Calculated properties

* cyclo[C(CH2CH3)(O)CHCHCHCHCH]* + * → cyclo[C(CH2CH3)(O)CHCCHCHCH]* + H* over Ru(0001): harmonic transition-state theory on optB88-vdW//rev-vdW-DF2 (remark: the same calculation in rev-vdW-DF2 missed its lab check on barriers) log10 of the forward rate constant in s⁻¹ at 200 °C 5.2, log10 of the forward rate constant in s⁻¹ at 300 °C 6.6, log10 of the forward rate constant in s⁻¹ at 400 °C 7.6, log10 of the reverse rate coefficient in s⁻¹ per surface site at 300 °C, for unit coverages of the reacting species 8.6
* surface reaction CH3CH(ads) + O(ads) → CH3C(ads) + OH(ads) on Mo(111): harmonic transition-state theory on rev-vdW-DF2 (remark: this method missed its lab check on barriers) log10 of the forward rate constant in s⁻¹ at 200 °C, per site at unit coverages 5.6, log10 of the forward rate constant in s⁻¹ at 300 °C, per site at unit coverages 6.8, log10 of the forward rate constant in s⁻¹ at 400 °C, per site at unit coverages 7.6, log10 of the reverse rate coefficient in s⁻¹ per surface site at 300 °C, for unit coverages of the reacting species 7.3